With TASK, we obtain for oxygen vacancy (V_O) in the vicinity of the Al2O3/GaN(0001) interface (3.8 Å inside the a-Al2O3 layer, measured from interface 2 with the N-face (000-1) of GaN, site bonded to 4 Al atoms) (remark: one site in one model; a metastable level in HSE06; the glass itself may hold the carrier; the same calculation in HSE06 missed its lab check) a +1/0 CTL relative to the GaN VBM of 2.81 eV.
Calculations on a Ga dangling bond (backed by three N) with added Cl near the interface of SiO2 on the polar faces of GaN (0.7 Å into the GaN from interface 1, the Ga face, (0001), of GaN against SiO2) with hybrid DFT (HSE06) (remark: one site in one model; a metastable level; a lower structure may be missing; the passivant also bonds to other atoms; the passivant doesn't stay bonded at the defect; the defect moves or rebonds away from this site; this method missed its lab check) yield a +2/+1 CTL relative to the GaN VBM of 0.28 eV.